First-principles data

GaN (P63mc), knocked-on gallium atom, wurtzite, PKA bonded to 4 N, 192-atom supercell at 0 K, launched away from a bonded neighbor about 3° off that bond axis, 67° from the direction to a bonded neighbor, 72° from the c axis, impact parameter 1.3 Å with the Ga atom 4.3 Å ahead, single trajectory at a PKA energy of 24.8 eV
functional: r2SCAN molecular dynamics
number of surviving Ga vacancies: 1
number of surviving N vacancies: 0.00
total number of atoms left in interstitial, off-lattice or antisite positions: 2
number of atoms that replaced another atom of the same element: 0.00
final PKA displacement: 3.9 Å